Computed values

Within PBEsol ΔSCF on r²SCAN+rVV10 geometries, a surface O atom (bonded to Si, and to Si of the adsorbate; 0.4 Å below the adsorbate-free surface's top heavy atom) beside the adsorbed product of the step O-H* + SiH2(NHtBu)2 → O-SiH2(NHtBu)* + tBuNH2 on amorphous SiO₂ with 4.1 OH groups/nm² (adsorbed at an areal density of 0.69/nm²) (remark: its lab check passed, but had no case like this; one small patch, and a learned potential made the glass; the surface is metastable, as it has a lower form; the product may have lower forms) is found to have a binding energy E_b of the oxygen 1s level with respect to the vacuum level of the surface without adsorbates (calibrated to one measured line) of 538.03 eV and an O 1s relative binding energy (substrate line set to zero) of -0.13 eV.

A surface O atom (bonded to Hf, and to Mo of the adsorbate; accepting an H bond from O; 0.1 Å above the adsorbate-free surface's top heavy atom) beside the adsorbed product of the step O-H* + MoO2Cl2 → O-MoO2Cl* + HCl on OH-terminated m-HfO₂(1̄11) (terminal OH: 2.3 nm⁻², bridging OH: 2.3 nm⁻²) (adsorbed at an areal density of 0.76/nm²) was studied in PBEsol ΔSCF on r²SCAN+rVV10 geometries (remark: its lab check passed, but had no case like this; the product may have lower forms), where its binding energy E_b of the oxygen 1s level with respect to the vacuum level of the surface without adsorbates (calibrated to one measured line) equals 536.36 eV and its O 1s relative binding energy (substrate line set to zero) equals 1.01 eV.

A surface O atom (bonded to 3 Al, and to Hf of the adsorbate; level with the adsorbate-free surface's top heavy atom; one of 3 alike) beside intact adsorbed HfI4 on clean α-Al₂O₃(0001) surface (adsorbed at an areal density of 0.73/nm²) was studied in r²SCAN ΔSCF on r²SCAN+rVV10 geometries (remark: its lab check passed, but had no case like this; at best metastable, as a reacted form is lower), where its binding energy E_b of the oxygen 1s level with respect to the vacuum level of the surface without adsorbates (calibrated to one measured line) equals 536.34 eV, its O 1s relative binding energy (substrate line set to zero) equals 1.00 eV, its ΔBE_initial(O 1s) vs. substrate peak equals 1.34 eV and its final-state relaxation term in BE(O 1s) − BE(substrate O 1s) equals -0.34 eV.